First-principles data

According to LC-ωPBE-D3(BJ)/SMD//B3LYP-D4, the aqueous-phase reaction between H2O2 and SiH3(GeH3) forming H2O and GeH2(OH)(SiH3) (1 M in pure H2O, no dissociation, no explicit solvent waters) (remark: checked against only a few measurements) has a change in Gibbs energy on reaction at 25 °C of -351.9 kJ mol⁻¹.